First-principles data

clean Si(001)-(2×1) surface, band of the rock of CH3 bonded to Si (mixed with the wag of SiH2 bonded to C and Ge; 2 modes per cell) at the reacting site after the step SiH3CH3(g) → SiH2CH3* + H* (at neighbouring atoms of two dimers in one row (bare Ge and bare Ge)), cell area 2.4 nm²
functional: GGA-PBEsol
remark: not checked against measurements; the product may have lower forms; rough, from few k-points
integrated IR absorption intensity per cell, summed over both in-plane polarisations: 250 km/mol

amorphous SiO2 surface model (OH coverage = 4.1 nm⁻²), band of the antisymmetric Si-C stretch of CH3 bonded to Si (mixed with the skeletal bend at Si bonded to two C, Cl and O; rock of CH3 bonded to Si; one mode per cell) at the reacting site after the step O-H* + SiMe3Cl → O-SiMe2Cl* + CH4, cell area 1.5 nm²
functional: rev-vdW-DF2
remark: not checked against measurements; one small patch, and a learned potential made the glass; the product may have lower forms
surface-normal component of the infrared intensity per cell: 3.3 km/mol